Calculated properties

Formula	Space group	System	Method	Mg storage capacity down to 0.05 V [mAh/g]
CrFe2Co2B5	P21/m	metal: Mg, role: anode	r²SCAN	0